Computed values

compound	symmetry	case	method	remark	result
CdAlAsO	Pca21	-	DFT (PBEsol)	-	mh* (harmonic average over directions) 0.551 mₑ; modulus of rigidity (Hill average) 24.68 GPa; VRH-averaged elastic modulus E 66.86 GPa; maximum phonon frequency at Γ (simulation cell) 662.1 cm⁻¹; Poisson's ratio (Hill) 0.355; longitudinal wave velocity of the polycrystalline aggregate 4.626 km/s
Mo3Pd	Pm-3n, No. 223	at the lattice parameters of Nb3Pd	HSE12s+SOC	-	electronic density of states near the Fermi level (within about 0.2 eV) 0.917 states/eV per atom
Al2TeSBr2	P-1	-	rVV10	-	formation energy per atom -1.08 eV per atom
ScCdNi4	F-43m, No. 216	-	optB88-vdW	doubtful: it includes the strain energy of another functional's geometry	formation energy per atom -0.40 eV per atom